First-principles data

[GGA-PBEsol] perovskite phase of KNbO₃, (110) film biaxially strained by +2%, space group P1, axes apc ≤ bpc, single-domain state at 0 K, mechanically clamped (remark: the same calculation in r2SCAN+rVV10 missed its lab check; functionals give different space groups; the cell is polar, so this may be a frozen ferroelectric's response; one mode may be slightly unstable; r2SCAN+rVV10 missed a lab check of how strain shifts anatase's soft mode): out-of-plane ΔP at 1 MV/cm (softer polarity) = 4.25 μC/cm2, energy stored per unit volume at a through-thickness field of 1 MV/cm of the softer polarity = 2.20 J/cm³